According to r²SCAN+rVV10, the reaction Ge-H* + Ti(OiPr)4 → Ge-Ti(OiPr)3* + iPrOH (ligand exchange on a hydrogen-ended surface) on germanium (100)-(2×1) surface, dimer dangling bonds each saturated by one H (surface supercell of 1.28 nm²) (remark: crowded by its periodic images; the saddle may be that of another motion) has a zero-point vibrational energy (ZPVE) correction to the barrier height, measured from the adsorbed state of 0.04 eV and a ZPE correction to the apparent activation barrier, measured from the separated reactants of 0.04 eV.
According to r²SCAN+rVV10, the reaction GeCl2(g) + Cl* → GeCl3* (insertion in a surface bond) at a surface Sn atom next to Ge on Cl/Ge(001)-(2×1) (surface supercell of 2.56 nm²) has a zero-point vibrational energy (ZPVE) correction to the barrier height, measured from the adsorbed state of 0.00 eV, a ZPE correction to the apparent activation barrier, measured from the separated reactants of 0.02 eV, a change in the pre-reaction adsorption energy on including ZPE of 0.02 eV and a ZPE(product) − ZPE(separated reactants) of 0.04 eV.
At the r²SCAN+rVV10 level, the reaction N-H* + BCl3 → N-BCl2* + HCl (first ligand exchange) on NH2-terminated α-cristobalite SiO2(101) (4.9 groups per nm²) (simulation cell of area 1.63 nm²) (remark: the surface is metastable, as it has a lower form) shows a ΔZPE (adsorbed reactants → transition state) of -0.05 eV, a ZPE(TS) − ZPE(separated reactants) of 0.05 eV, a vibrational zero-point contribution to the adsorption energy ΔE_ads in the pre-reaction complex of 0.10 eV and a ΔZPE (separated reactants → separated products) of -0.09 eV.
According to r²SCAN+rVV10, the reaction SiH2Cl2(g) → SiHCl2* + H* (dissociative adsorption) at two top atoms that face each other across a trough (bare Si and bare Si) on otherwise H-covered Si(110) (1.25 nm² cell) has a zero-point vibrational energy (ZPVE) correction to the barrier height, measured from the adsorbed state of -0.05 eV, a ZPE correction to the apparent activation barrier, measured from the separated reactants of -0.04 eV, a change in the pre-reaction adsorption energy on including ZPE of 0.00 eV and a ZPE(product) − ZPE(separated reactants) of 0.03 eV.
According to r²SCAN+rVV10, the etch step O3(g) → O (on 1 Ti) + O2 (on 2 Ti) (O3 breaking its O-O bond) on clean TiN(100) surface (cell area 1.16 nm²) has a ΔZPE of activation from the adsorbed state of -0.03 eV, a zero-point vibrational energy correction to the TS energy, with separated reactants as the zero of energy of 0.02 eV, a ZPE contribution to the adsorption energy of the unreacted adsorbed state of 0.05 eV and a ZPVE correction to ΔE_rxn (product relative to separated reactants) of 0.08 eV.
According to r²SCAN+rVV10, the reaction NH2N(CH3)2(g) → NH2* + N(CH3)2* (dissociative adsorption; NH2 goes to the As atom and N(CH3)2 to the Ga atom) at two bonded surface atoms (bare Ga and bare As) on adsorbate-free GaAs(110) (surface supercell of 1.35 nm²) has a zero-point vibrational energy (ZPVE) correction to the barrier height, measured from the adsorbed state of -0.13 eV, a ZPE correction to the apparent activation barrier, measured from the separated reactants of -0.05 eV, a change in the pre-reaction adsorption energy on including ZPE of 0.08 eV and a ZPE(product) − ZPE(separated reactants) of 0.00 eV.
According to r²SCAN+rVV10, the reaction OH* + H* → O* + H2(g) (elimination from an adsorbed fragment; the group's H leaves with the other site's H, and its O atom bonds to that site) at two bonded surface atoms (Al-OH and N-H) on otherwise bare AlN(10-10) surface (simulation cell of area 1.23 nm²) (remark: its electronic state is in doubt) has a zero-point correction to the activation barrier of -0.24 eV.
At the r²SCAN+rVV10 level, the reaction WF6 → WF5* + F* (dissociative adsorption) on GaN(10-10) clean surface (surface supercell of 0.99 nm²) (remark: the saddle covers only a later part of the step) shows a zero-point vibrational energy (ZPVE) correction to the barrier height, measured from the adsorbed state of -0.02 eV and a ZPE correction to the apparent activation barrier, measured from the separated reactants of 0.01 eV.
According to r²SCAN+rVV10, the reaction Ge2H6(g) → Ge2H5* + H* (dissociative adsorption) at the two atoms of one dimer (bare Ge and bare Ge) on clean Si(001)-2×1 (2.36 nm² cell) has a zero-point vibrational energy (ZPVE) correction to the barrier height, measured from the adsorbed state of -0.04 eV and a change in the pre-reaction adsorption energy on including ZPE of -0.02 eV.
According to r²SCAN+rVV10, the reaction Ti(NMe2)3* → Ti(NMe2)2* + NMe2* (further dissociation; following Ti(NMe2)4 → Ti(NMe2)3* + NMe2*; the grafted Ti is bonded to four W of the surface) on clean tungsten (110) surface (surface supercell of 1.13 nm²) has a zero-point correction to the activation barrier of -0.03 eV and a change in zero-point energy on reaction of -0.02 eV.
According to r²SCAN+rVV10, the reaction O-GaEt2* + H2O → O-GaEt(OH)* + C2H6 (co-reactant's ligand exchange; following O-H* + GaEt3 → O-GaEt2* + C2H6; the grafted Ga is bonded to one O and one OH of the surface) on α-Al2O3(0001) hydroxylated to 15.3 bridging OH/nm² (simulation cell of area 1.37 nm²) has a ΔZPE (adsorbed reactants → transition state) of -0.10 eV, a ZPE(TS) − ZPE(separated reactants) of -0.01 eV and a ΔZPE (separated reactants → separated products) of 0.07 eV.
At the r²SCAN+rVV10 level, the reaction AlCl3(g) → AlCl2* + Cl* (dissociative adsorption) at the two atoms of one dimer (bare Si and bare Si) on otherwise H-covered 2×1 surface of 3C-SiC(001) (surface supercell of 1.52 nm²) (remark: the saddle covers only a later part of the step) shows a zero-point vibrational correction to Ea, from the start of the path of 0.00 eV and a ZPE correction to the apparent activation barrier, measured from the separated reactants of 0.05 eV.
According to r²SCAN+rVV10, the etch step (*N)(*O)2SiF + HF(g) + NH3(g) → (*N)(*O)SiF2 + *OH + NH3(g) (HF breaking the Si-O back bond, with NH3 as the proton's relay) on a-Si2N2O slab carrying 1.7 NH2, 3.4 OH and 3.4 NH per nm² of surface (at the reacting Si, whose initial neighbours F, O, O and N sit at 1.59, 1.62, 1.62 and 1.70 Å, with cleavage of the 1.62 Å bond, lateral cell area 1.18 nm²) (remark: a proton is already shared or passed in the adsorbed state; one patch of a glass that a learned potential made; one site of one small amorphous model; the saddle covers only a later part of the step; the surface is metastable, as it has a lower form) has a ZPE correction to Ea (adsorbed state → TS) of -0.02 eV.
According to r²SCAN+rVV10, the ligand transfer F* + Hhfac → hfac* + HF, which hands hfac to a top Si atom (originally bonded to 3 N and 1 F) on β-Si3N4(0001) slab whose surface carries 6.0 F atoms and 6.0 NH species per nm² (cell area 1.50 nm²) has a ΔZPE of activation from the adsorbed state of -0.07 eV, a zero-point vibrational energy correction to the TS energy, with separated reactants as the zero of energy of -0.07 eV and a ZPE contribution to the adsorption energy of the unreacted adsorbed state of 0.01 eV.